Calculated properties

At the DFT (r2SCAN) level, PbBiFeTiO6 (Imm2) (+3% biaxial strain in the (001) plane) shows a longest distance from Bi to its first shell of neighbours of 2.285 Å and a strain normal to the (001) plane of -5.670 %. At the DFT-PBEsol level, Ba2BiTaO6 (C2/m, No. 12) ((001) biaxial strain, ε = +0.5%) shows a longest distance from Bi to its first shell of neighbours of 2.347 Å and a strain normal to the (001) plane of -0.490 %.